## monoclinic InSI (indium thioiodide) (P21/c), (20-1) surface
r²SCAN results
E_surf: 0.11 J m-2

## VW2Mo2 (C2/m), (510) surface
r²SCAN results
E_surf: 3.24 J m-2

## triclinic AgInS5Zn3 (P1), (012) surface
r²SCAN results
E_surf: 0.45 J m-2

## hexagonal Ni2SiSr (P63/mmc), (0001) surface, spin-restricted
r2SCAN+rVV10 results
E_surf: 1.25 J m-2